DFT results

Calculations on BHCl$_{2}$ on the (111) surface of copper with rev-vdW-DF2 yield a shortest Cl–Cu bond length between adsorbate and surface of 2.49 Å, a shortest B–Cu bond length between adsorbate and surface of 2.17 Å, a shortest H–Cu bond length between adsorbate and surface of 1.82 Å, a d(Cl–B) in the adsorbate of 1.85 Å and a d(B–H) in the adsorbate of 1.25 Å.